First-principles data

With HSE06 (relaxed in HSE06), we obtain for O_i in a-Ga2O3 (mean over sites) (remark: a learned potential made the glass; not checked against measurements; it may sooner change its charge at most sites; a lower hop is often missed) a lowest single-hop barrier (charge 0, the O-O bond passes to another pair of O) of 1.48 eV.
With HSE06 (relaxed in HSE06), we obtain for amorphous indium gallium zinc oxide (In:Ga:Zn = 2:2:1 in atomic ratio) with interstitial chlorine (mean over sites) (remark: a learned potential made the glass; not checked against measurements; a lower hop is often missed; one hop doesn't show how mobile it is) a minimum Ea for a single Cl hop (q = -1) of 1.41 eV.
Calculations on V_O containing one H in amorphous In_3Hf_1Zn_2O_x (mean over sites) with HISS (remark: a learned potential made the glass; not checked against measurements) yield a lowest single-hop barrier from metal-bound H to hydroxyl, charge state +1 of 1.63 eV and a lowest single-jump barrier, M–H → M′–H, charge +1 of 1.29 eV.
With DFT-HSE06, we obtain for an O vacancy in amorphous In-Zn oxide (In:Zn = 1:3) (mean over 8 sites with 1 In + 3 Zn around the O site) (remark: a learned potential made the glass; not checked against measurements) a lowest single-hop migration barrier of the vacancy in charge state +2 of 0.57 eV.
With DFT-r2SCAN, we obtain for a substitutional chlorine impurity (Cl_O) in amorphous In-Ga-Zn-O of composition In:Ga:Zn = 1:1:4 (mean over sites) (remark: a learned potential made the glass; not checked against measurements; a lower hop is often missed; one hop doesn't show how mobile it is) a minimum Ea for a single Cl hop (q = +1) of 1.30 eV.
Calculations on H in an interstitial position in amorphous In-Ga-Sn-Zn oxide (In:Ga:Sn:Zn = 2:1:1:2) (mean over 3 sites with 1 In + 1 Ga around the hydroxyl's O) with DFT-HSE06 (remark: a learned potential made the glass; not checked against measurements) yield an Em,min for one proton hop to another O, q = +1 of 0.77 eV.
With DFT-HSE06, we obtain for amorphous indium tungsten zinc oxide (In:W:Zn = 3:1:2 in atomic ratio) with interstitial hydrogen (mean over 3 sites with 3 In around the hydroxyl's O) (remark: a learned potential made the glass; not checked against measurements) an Em,min for one proton hop to another O, q = +1 of 0.82 eV.
With DFT-HSE06, we obtain for an O vacancy with one H inside, in amorphous SnZnO (cation ratio Sn:Zn = 2:1) (mean over sites) (remark: a learned potential made the glass; not checked against measurements; in r2SCAN it would probably ionise first at some sites) a lowest single-hop barrier from metal-bound H to hydroxyl, charge state +1 of 1.09 eV.